Computed values

According to PBEsol, the cobalt platinum iridium silicide CoPtIr2Si5 (P3m1, no. 156) has a cell volume per atom of 14.7 Å^3/atom.